Calculated properties

LAK on r²SCAN geometries predicts that an O atom (bonded to 2 In and 1 Ga; 3.39 Å from the defect) at an O vacancy holding one H (charge -1; as H on metal; the missing O was bonded to 2 In and 1 Ga; nearest metals Ga at 1.7 Å, In at 2.6 Å, Ga at 3.2 Å, Zn at 3.3 Å and In at 3.5 Å) in amorphous InGaZnO₄ with a low mass density of 4.75 g cm⁻³ (remark: such values missed their lab check; a learned potential made the glass; it may ionize in a larger cell; metals trap two of the electrons, and in HSE06 such forms are almost never as stable as charge +1; the sign means little, as η is near 1) has a quadrupole coupling C_Q of ¹⁷O of 4.63 MHz.